Simulation summary

crystal	system	method	remark	result
gaseous HNC	name: hydrogen isocyanide	G0W0@ωB97X-D3(BJ)//ωB97X-D3(BJ)	not checked against measurements	BE of occupied level 3 (levels counted from the highest, degeneracies grouped) 22.4 eV; BE of occupied level 4 (levels counted from the highest, degeneracies grouped) 29.4 eV
gaseous AsH3	name: arsine	G0W0@ωB97X-D3(BJ)//ωB97X-D3(BJ)	not checked against measurements	BE of occupied level 3 (levels counted from the highest, degeneracies grouped) 20.7 eV